Simulation summary

Q: What does r2SCAN give for monoclinic Ba$_{3}$LaO$_{4}$ (010) (space group C2/m) (7.5 Å thick film)?
A: The DOS within ~0.2 eV of E$_{F}$ is 0.361 states/eV per atom.